Simulation summary

HSE gives Be2SrAs2 (P-3m1) a formation enthalpy of -0.70 eV atom⁻¹.